Simulation summary

Crystal	System	Theory	Remark	Result
clean W(110)	ordered monolayer of the amine C4H11N (R-NH2 → RNH2*, R = butyl)	r²SCAN+rVV10 on rev-vdW-DF2 geometries	not checked against measurements; a small difference, which magnifies errors	grafting energy per additional molecule between grafting densities of 3.54 and 4.04 nm⁻² (negative = favourable) -0.9 eV; grafting energy per additional molecule between grafting densities of 4.04 and 4.72 nm⁻² (negative = favourable) -1.1 eV
clean Cu(100)	ordered monolayer of the alkyne C10H18 (R-C≡CH → RCC* + ½ H2, R = octyl)	optB88-vdW on rev-vdW-DF2 geometries	not checked against measurements; a small difference, which magnifies errors	grafting energy per additional molecule between grafting densities of 3.94 and 4.51 nm⁻² (negative = favourable) -1.5 eV; grafting energy per additional molecule between grafting densities of 4.51 and 5.26 nm⁻² (negative = favourable) -1.8 eV
clean monoclinic HfO2(001)	ordered monolayer of the phosphonic acid C6H7O3P (R-PO(OH)2 → RPO3H* + H*, R = phenyl, H* on a surface anion)	BEEF-vdW on rev-vdW-DF2 geometries	not checked against measurements; a small difference, which magnifies errors; at one density or more, includes a rearrangement of the surface; at one density or more, protons moved, so the layer isn't quite the equation's product	grafting energy per additional molecule between grafting densities of 2.53 and 3.79 nm⁻² (negative = favourable) -2.0 eV
model SiOCH: methylated a-SiO2, 2.8 Si-CH3 nm⁻², 1.4 OH nm⁻²	inhibitor layer of ethanol (bound by EtOH → C2H5O* + H*, opening a bond of the surface), 1.45 nm² cell	optB88-vdW//r²SCAN+rVV10	r2SCAN+rVV10 missed its lab check on layers' densities and losses; one patch of a glass that a learned potential made; sensitive to the site; the slab may have a lower form; this layer may not form	reaction energy per added molecule from 0 to 0.7 per nm² -1.39 eV; reaction energy per added molecule from 0.7 to 1.4 per nm² -1.09 eV; reaction energy per added molecule from 1.4 to 2.1 per nm² -0.63 eV; reaction energy per added molecule from 2.1 to 2.8 per nm² -0.67 eV; reaction energy per added molecule from 2.8 to 3.4 per nm² -0.86 eV; reaction energy per added molecule from 3.4 to 4.1 per nm² -0.46 eV
amorphous Al2O3 surface bearing 7.2 OH groups per nm²	inhibitor layer of FC6H4NH2 (bound by FC6H4NH2 + OH* → C6H5NF* + H2O), 1.11 nm² cell	HSE06-D3(BJ)//r²SCAN+rVV10	r2SCAN+rVV10 missed its lab check on layers' densities and losses; one patch of a glass that a learned potential made; the slab has a lower form	reaction energy per added molecule from 0 to 0.9 per nm² -0.12 eV; reaction energy per added molecule from 0.9 to 1.8 per nm² -0.13 eV; reaction energy per added molecule from 1.8 to 2.7 per nm² 0.04 eV